Crystal, Symmetry, Theory, Result
CaFeLaO4, C2221, r²SCAN+U, conduction-band effective mass along b 4.7 m_e; electron effective mass along the a axis 9.6 m_e; electron effective mass along c 14 m_e
Na2SmBiSe4, P2/m, r²SCAN+rVV10, conduction-band effective mass along b 0.17 m_e; electron effective mass me* at 14° from a 0.46 m_e; electron effective mass at 14° from the normal to the ab plane 0.61 m_e
LiMnO8P2, P-1, r²SCAN+U, effective mass of electrons at an angle of 25° to [111] 1.2 m_e; electron effective mass at 21° from the b axis 44 m_e
Ba2H6Pd, Cmce, r2SCAN meta-GGA, electron effective mass along c 0.37 m_e; conduction-band effective mass along b 0.53 m_e; electron effective mass along the a axis 0.81 m_e
HfMgO6Y2, P21/c, r2SCAN meta-GGA, electron effective mass at 12° from the normal to the bc plane 0.96 m_e; conduction-band effective mass along b 1.2 m_e; me* (12° from [001]) 2.0 m_e
cesium thorate, C2/m, r2SCAN meta-GGA, electron effective mass me* at 7° from a 0.50 m_e; conduction-band effective mass along b 0.83 m_e; electron effective mass at 7° from the normal to the ab plane 1.5 m_e
Cl6MgNaSm, P-31c, r²SCAN+rVV10, effective mass of conduction electrons within the a–b plane 1.6 m_e; electron effective mass along c 13 m_e
Li3O8Y3Zr, C222, r2SCAN meta-GGA, electron effective mass along c 0.62 m_e; electron effective mass along the a axis 0.69 m_e; conduction-band effective mass along b 1.9 m_e
BaCu2S2, P-3m1, r2SCAN meta-GGA, effective mass of conduction electrons within the a–b plane 0.60 m_e; electron effective mass along c 0.54 m_e
O6SbSnV, P-31c, r²SCAN+U, effective mass of conduction electrons within the a–b plane 0.33 m_e; electron effective mass along c 0.37 m_e
AcClO2Pb, I4mm, r²SCAN+rVV10, effective mass of conduction electrons within the a–b plane 0.34 m_e; electron effective mass along c 3.1 m_e
Co3MgMnO8, C2, r²SCAN+U, electron effective mass me* at 18° from a 0.86 m_e; conduction-band effective mass along b 2.3 m_e; electron effective mass at 18° from the normal to the ab plane 5.2 m_e
NaCu2AsS4, I-42m, r2SCAN meta-GGA, effective mass of conduction electrons within the a–b plane 0.67 m_e; electron effective mass along c 0.52 m_e
AsO4Ta, Pnna, r2SCAN meta-GGA, electron effective mass along the a axis 0.88 m_e; electron effective mass along c 1.1 m_e; conduction-band effective mass along b 1.5 m_e
Cs8Fe2O7, P21/c, r²SCAN+U, electron effective mass at 7° from the normal to the ab plane 0.48 m_e; electron effective mass me* at 7° from a 0.53 m_e; conduction-band effective mass along b 0.60 m_e
ordered InI0.2Cl0.8, C2/m, r²SCAN+rVV10, electron effective mass me* at 8° from a 0.23 m_e; conduction-band effective mass along b 0.41 m_e; electron effective mass at 8° from the normal to the ab plane 0.64 m_e
α-platinum dioxide, P63mc, r²SCAN+rVV10, effective mass of conduction electrons within the a–b plane 0.88 m_e; electron effective mass along c 1.3 m_e
Cs2HoO4Tm, P-3m1, r2SCAN meta-GGA, effective mass of conduction electrons within the a–b plane 0.39 m_e; electron effective mass along c 0.80 m_e
KNbS6, Cc, r2SCAN meta-GGA, me* (3° from [001]) 4.4 m_e; conduction-band effective mass along b 12 m_e; electron effective mass at 3° from the normal to the bc plane 19 m_e
F6MnV, P-1, r²SCAN+U, electron effective mass me* at 19° from a 3.8 m_e; effective mass of electrons at an angle of 11° to [10−1] 7.5 m_e; electron effective mass m* along a direction tilted 4° from the reciprocal axis b* 20 m_e
HNa3O8S2, P21/c, r2SCAN meta-GGA, electron effective mass along the a axis 0.55 m_e; conduction-band effective mass along b 0.57 m_e; out-of-plane (⊥ ab) electron effective mass m* 0.59 m_e
AuGeTe3Y, P21/m, r²SCAN+rVV10, conduction-band effective mass along b 0.19 m_e; conduction-band effective mass along the [10−1] axis 0.21 m_e; effective mass of electrons at an angle of 11° to [101] 1.4 m_e
AmB6Ba2O12, R-3, r2SCAN meta-GGA, effective mass of conduction electrons within the a–b plane 0.62 m_e; electron effective mass along c 0.44 m_e
lithium trihydrogen selenite, Pc, r2SCAN meta-GGA, effective mass of electrons at an angle of 4° to [10−1] 1.9 m_e; electron effective mass at 20° from the normal to the bc plane 3.4 m_e; conduction-band effective mass along b 3.6 m_e
CrS3Sc, R-3, r2SCAN meta-GGA, effective mass of conduction electrons within the a–b plane 1.1 m_e; electron effective mass along c 1.9 m_e
F6Ga2Mn, C2/c, r²SCAN+U, electron effective mass at 4° from the normal to the ab plane 0.75 m_e; conduction-band effective mass along b 0.92 m_e; electron effective mass me* at 4° from a 0.99 m_e
Rb2Mg3GeAs4, C222, r²SCAN+rVV10, electron effective mass along the a axis 0.31 m_e; electron effective mass along c 0.31 m_e; conduction-band effective mass along b 2.4 m_e
NaMgPSO3·9H2O, P21, r²SCAN+rVV10, conduction-band effective mass along b 0.47 m_e; electron effective mass me* at 4° from a 0.49 m_e; electron effective mass at 4° from the normal to the ab plane 0.51 m_e
C10H11N3O3, P-1, r²SCAN+rVV10, electron effective mass along the a axis 4.5 m_e; electron effective mass m* along a direction tilted 2° from the reciprocal axis b* 6.5 m_e; electron effective mass at 4° from the normal to the ab plane 25 m_e
Ac2Li3Se6Y, C2/m, r²SCAN+rVV10, electron effective mass at 9° from the normal to the ab plane 0.45 m_e; electron effective mass me* at 9° from a 0.63 m_e; conduction-band effective mass along b 0.65 m_e
C17H20O3, P-1, r²SCAN+rVV10, conduction-band effective mass along the [1−10] axis 11 m_e; electron effective mass me* at 22° from a 28 m_e
germanium monoxide, P212121, r2SCAN meta-GGA, conduction-band effective mass along b 0.30 m_e; electron effective mass along the a axis 0.71 m_e; electron effective mass along c 1.3 m_e